We ran DFT-r2SCAN on trigonal BaCd2Sb2 (space group P-3m1, no. 164) and found that its C33 is 66.36 GPa, its C44 is 13.79 GPa, its ν (Hill average) is 0.292, its polycrystalline longitudinal sound velocity is 3.297 km/s, its S-wave velocity of the polycrystalline material is 1.787 km/s and its θ_D from elastic constants is 185.5 K.

When tetragonal O6ReW (space group P4/mmm, no. 123) is calculated with DFT-PBEsol, the density of states within about 0.2 eV of the Fermi energy is 0.167 states/eV per atom.

We ran DFT-PBEsol on a two-dimensional (2D) nanosheet of NbTe2 (niobium ditelluride) (on the lattice of MoTe2) and found that its work function is 4.91 eV.

We ran WC on tetragonal Ba2O6TiZr (space group P4/mmm, no. 123) (+3% biaxial strain in the (110) plane) and found that its calculated lowest direct band-gap energy E_dir is 2.030 eV.

We ran revPBE on GaAlP2 (space group P-4m2) (+2% biaxial strain in the (001) plane, other dimensions held) and found that its strain energy per atom is 8.919 meV per atom and its average in-plane stress (tensile positive) is 3.257 GPa.

We ran DFT-PBE on orthorhombic AlO2Se2Ta (space group Cmmm, no. 65) and found that its density of states within about 0.2 eV of the Fermi energy is 0.163 states/eV per atom.

We ran revTPSS on PbSi2CGe2 (space group P3m1) and found that its density of states within about 0.2 eV of the Fermi energy is 0.283 states/eV per atom.

We ran DFT-r2SCAN on orthorhombic O8TiZr3 (space group Amm2, no. 38) (at 12 GPa) and found that its d_max from O to its first coordination shell is 2.069 Å and its volume strain ε_V is -5.665 %.